First-principles data

LaYO3 in P-6m2, -0.8% biaxial strain in the (0001) plane | DFT (LDA) | reciprocal of the direction-averaged inverse hole effective mass 1.517 m₀ | energy difference ΔE with respect to the unstrained lattice 1.873 meV atom⁻¹ | half-trace of the in-plane stress tensor (compression negative) -1.747 GPa
triclinic C₆H₈O₄ in P1, triclinic, under biaxial strain of +3.6% in the (010) plane, other dimensions fixed | HSE06+D3 (remark: doubtful) | reciprocal of the direction-averaged inverse hole effective mass 5.265 m₀
Li2ZnGeSe4 in I-42m, on the lattice of Li2ZnGeS4 | DFT (r2SCAN) (remark: doubtful) | reciprocal of the direction-averaged inverse hole effective mass 0.437 m₀
monoclinic W₂MoS₄Te₂ in Cm, monoclinic, uniaxial strain ε = -1% along [010] | rev-vdW-DF2 | reciprocal of the direction-averaged inverse hole effective mass 0.935 m₀ | energy difference ΔE with respect to the unstrained lattice 1.241 meV atom⁻¹ | uniaxial tensile stress (negative in compression) -1.884 GPa